Simulation summary

At the r2SCAN level, the (100) surface of LaInO (P4/nmm) (6.1 Å film) shows a mean distance to the nearest neighbour of 2.541 Å, a distance between the film's outermost nuclei of 4.021 Å and a shortest distance between two atoms of 2.273 Å.